DFT results

hexagonal SnNb3S6 (P6_3/mcm) (r²SCAN geometry) was studied in DFT (PBEsol), where its product ρλ of resistivity and mean free path (constant mean free path, along a) equals 25.5 ×10⁻¹⁶ Ω m², its product ρλ of resistivity and mean free path (constant mean free path, along c) equals 453 ×10⁻¹⁶ Ω m² and its product ρλ of resistivity and mean free path (constant mean free path, from the conductivity's mean over directions) equals 37.2 ×10⁻¹⁶ Ω m². MoO2Cl2 adsorbed on a full inhibitor layer of ethanol (bound by EtOH + OH* → C2H5O* + H2O; 5.9 per nm²) on amorphous HfO2 with 6.7 OH per nm² (1.19 nm² cell) was studied in r2SCAN+rVV10 (remark: not checked against measurements; one patch of a glass that a learned potential made), where its molecular adsorption energy (negative if bound) equals -0.54 eV. the scandium vacancy on the Sc/Si-terminated (010) face of ScSi in the CrB structure (most stable bulk-truncated termination) was studied in RPBE + transition-state theory with r2SCAN vibrations (remark: the same calculation in r2SCAN missed its lab check on pure metals' adatoms), where its log10 of the defect's own diffusion coefficient in cm²/s at 300 °C (across [001]) equals -27.6, its log10 of the surface mass-transport diffusivity δD in cm³/s at 100 °C (across [001], stoichiometric crystal) equals -56.3, its log10 of the surface mass-transport diffusivity δD in cm³/s at 300 °C (across [001], stoichiometric crystal) equals -39.8 and its log10 of the surface mass-transport diffusivity δD in cm³/s at 400 °C (across [001], stoichiometric crystal) equals -35.2. An O atom (bonded to 1 In and 2 Ga; 2.82 Å from the defect) at an O vacancy holding one H (charge +1; as H on metal; the missing O was bonded to 3 In and 1 Zn; nearest metals In at 2.1 Å, In at 2.1 Å, In at 2.5 Å, Zn at 2.7 Å and Ga at 3.1 Å) in amorphous InGaZnO4 generated with a cooling rate of 3 K/ps was studied in HSE06 on r2SCAN geometries (remark: such values missed their lab check; a learned potential made the glass), where its quadrupole coupling C_Q of ¹⁷O equals 5.91 MHz.